Calculated properties

[LDA] InAlO3 (space group R-3c): calculated smallest direct gap = 2.089 eV
[PBE] SnCSi₂O₈ (space group C2, No. 5), under an applied pressure of 2 GPa: maximum first-shell Si–neighbour separation r_max = 1.654 angstrom, volumetric strain = -5.131 %